DFT results

formula & symmetry & theory & width of the electrochemical stability window vs. Na [V] \\
\hline
HfNa$_2$S$_3$ & C2/c & HSE06 & 1.92 \\